Benchmark for TaZn2 (P63/mmc)

### Lattice constant a
| source | value | notes |
|---|---|---|
| r²SCAN | 5.007 Å | calculated |
| GGA-PBE | 5.06 Å | calculated |
| lab | 5.07 Å | MgZn2 type (C14) |

### Lattice constant c
| source | value | notes |
|---|---|---|
| GGA-PBE | 8.105 Å | calculated |
| r²SCAN | 8.036 Å | calculated |
| lab | 8.21 Å | MgZn2 type (C14) |